Simulation summary

r2SCAN+rVV10 shifted to the HSE06 gap predicts that Rb4NpPu3Te8 (R-3m) has a refractive index perpendicular to the c axis at 589 nm of 3.19 and a refractive index at 589 nm for light polarized along c of 2.38.
r2SCAN shifted to the HSE06 gap gives CaBi(BO3)2 (R-3) an index of refraction n for 589 nm light of 2.87, a birefringence in the long-wavelength limit of 0.228, a birefringence at 589 nm of 1.140 and a direct absorption edge (α = 1 μm⁻¹) of 1.28 eV.
r2SCAN+rVV10 shifted to the HSE06 gap gives BaTe2 (#15) an index of refraction n for 589 nm light of 2.01.
r2SCAN+rVV10 shifted to the HSE06 gap predicts that PdAu2F8 (#12) has an index of refraction n for 589 nm light of 2.06.
r2SCAN+rVV10 shifted to the HSE06 gap predicts that C24H14F12N4O8Rh2 (#2) has an index of refraction n for 589 nm light of 1.15.
r2SCAN shifted to the HSE06 gap gives Rb3LiCu2F9 (#164) an index of refraction n for 589 nm light of 1.43.
r2SCAN shifted to the HSE06 gap predicts that BaBiF6 (P42/mcm) has a refractive index perpendicular to the c axis at 589 nm of 1.21 and a refractive index at 589 nm for light polarized along c of 1.61.
r2SCAN+rVV10 shifted to the HSE06 gap gives K2CuBr5 (#107) an index of refraction n for 589 nm light of 1.03.
r2SCAN+U shifted to the HSE06 gap predicts that MgNi4O5(O2)2 (#13) has an index of refraction n for 589 nm light of 2.35.
r2SCAN shifted to the HSE06 gap predicts that K2CrF8 (#12) has a refractive index at 589 nm for light polarized at 17° to a of 1.63 and a refractive index (589 nm, 41° from c) of 1.72.
r2SCAN shifted to the HSE06 gap+SOC gives BaPbOsO6 (#149) an index of refraction n for 589 nm light of 1.63.
r2SCAN+rVV10 shifted to the HSE06 gap predicts that AgCrO4 (P21/c) has an index of refraction n for 589 nm light of 2.14.
r2SCAN+rVV10 shifted to the HSE06 gap predicts that CsYFeS3 (#11) has a refractive index at 589 nm for light polarized at 27° to a of 2.03, a refractive index at 589 nm in a direction 47° from the b axis of 2.28 and a refractive index at 589 nm in a direction 43° from the b axis of 2.95.
r2SCAN+rVV10 shifted to the HSE06 gap predicts that AgCuCl4 (#15) has an index of refraction n for 589 nm light of 1.71.
r2SCAN+U shifted to the HSE06 gap gives Ca2TiWO6 (#2) an index of refraction n for 589 nm light of 1.07.
r2SCAN+rVV10 shifted to the HSE06 gap gives Li2Cu2Br5 (P-1) an index of refraction n for 589 nm light of 1.24.